First-principles data

Hf3S5Te [No. 156], I_S defect (site 3 of 5), 1 in 20; HSE06+D3(BJ); N(E) within ~0.4 eV of EF: 0.207 states/eV per atom
Co6Ni7Cu [No. 156]; PBEsol; N(E) within ~0.4 eV of EF: 1.133 states/eV per atom; spin polarization near the Fermi level: -61.98 %; largest local spin magnetic moment μ_spin: 1.712 Bohr magnetons
Hf3PTe3 [No. 11], V_Te^× defect (3-fold site), 28-atom cell; PBEsol; N(E) within ~0.4 eV of EF: 0.432 states/eV per atom
Nb6MoSn [No. 200], Nb_Mo^× defect, 32-atom cell; PBEsol; N(E) within ~0.4 eV of EF: 0.760 states/eV per atom
Pt4Zn3Al [No. 12]; PBEsol (remark: doubtful); N(E) within ~0.4 eV of EF: 0.193 states/eV per atom
MoN [No. 194], Lu_Mo defect (site 1 of 2), 25% Lu; HSE06 (remark: doubtful: the average over energy may be far from the value at the Fermi level itself, and can even change the other way); N(E) within ~0.4 eV of EF: 0.287 states/eV per atom
Hf6CN [No. 163]; HSE06; N(E) within ~0.4 eV of EF: 0.515 states/eV per atom; modulus of rigidity (Hill average): 80.54 GPa; VRH Young's modulus: 206.0 GPa; elastic modulus C11: 255.8 GPa; elastic modulus C12: 113.7 GPa; elastic modulus C13: 89.38 GPa
9R-BaRuO3 [R-3m]; LDA; N(E) within ~0.4 eV of EF: 0.607 states/eV per atom
HfTiAl2 [No. 123], H_i^× defect, 32-atom cell; PBEsol; N(E) within ~0.4 eV of EF: 0.757 states/eV per atom
Pd5AuIn3 [No. 193], Li_Pd defect (14-fold site), 1 in 20; r2SCAN; N(E) within ~0.4 eV of EF: 0.343 states/eV per atom
ScHfPtPd [No. 216]; MVS; N(E) within ~0.4 eV of EF: 0.801 states/eV per atom
Zr4IrPt [No. 124]; HSEsol (remark: doubtful: the average over energy may be far from the value at the Fermi level itself, and can even change the other way); N(E) within ~0.4 eV of EF: 0.883 states/eV per atom
Zr4Nb2C3N3 [No. 12], V_C^× defect (site 2 of 2), 36-atom cell; r2SCAN+rVV10; N(E) within ~0.4 eV of EF: 0.288 states/eV per atom
TaNbWMo3 [No. 11]; r2SCAN+SOC; N(E) within ~0.4 eV of EF: 0.497 states/eV per atom
Y2Sc2BBr5 [C2/m], Se substituting for Br (next to 3 Sc and 1 Y), 1 in 15; r2SCAN+rVV10 (remark: doubtful: the average over energy may be far from the value at the Fermi level itself, and can even change the other way); N(E) within ~0.4 eV of EF: 0.366 states/eV per atom
Hf2V3Rh [R-3m]; MS0; N(E) within ~0.4 eV of EF: 0.835 states/eV per atom